DFT results

Compound  Case  Theory  Remark  Calculated mean position of the majority-spin In s level in the band gap with respect to the valence band top [eV]  Calculated E − EV at the bottom of the majority-spin In s gap level [eV]  Calculated upper edge of the majority-spin In s in-gap level relative to the VBM [eV]  Occupancy of the majority-spin in-gap In s level [%]  Localisation on In of the majority-spin In s defect level in the gap [%]
ZnTe (F-43m) at a substitutional In doping level of 2.8×10²⁰ cm⁻³ (Zn-site dopant fraction x = 1.56%)  ordered doping with neutral centers, lattice parameters constrained to undoped r2SCAN+rVV10 values, excluding spin-orbit coupling  LAK on r²SCAN geometries  not checked against measurements  1.79  1.58  1.85  100  32